Calculated properties

Compound	Symmetry	Theory	Remark	E_mix (ref. CaF2 and HgF2, both Fm-3m) [meV atom⁻¹]
CaHgF4	P4/mmm	LDA	doubtful: it includes the strain energy of another functional's geometry	3.619
cubic CaF8Hg3	Pm-3m	TPSSh	doubtful: it includes the strain energy of another functional's geometry	-1.388